First-principles data

Calculations on the reaction Ru(cymene)(chd) → Ru(cymene)* + chd (with further changes of bonds; Ru(cymene)(chd) = (1,3-cyclohexadiene)(p-cymene)ruthenium) on amorphous SiO2 with 4.1×10¹⁴ OH/cm² (supercell area 1.45 nm², p_gas = 10 Pa) with transition-state theory on ωB97M-V//r²SCAN+rVV10 (remark: r2SCAN+rVV10 missed its lab check on sticking probabilities; a lower path may exist; one patch of a glass that a learned potential made; other bonds change too; the products lie above the transition state; the saddle may be that of another motion; the slab has a lower form; with estimated vibrations) yield a Arrhenius activation energy of the reaction from the adsorbed state (250 °C) of 2.01 eV, a log10 of the rate constant of the reaction from the adsorbed state in s⁻¹ (250 °C) of -7.4 and a log10 of the reaction probability per collision (250 °C) of -14.1.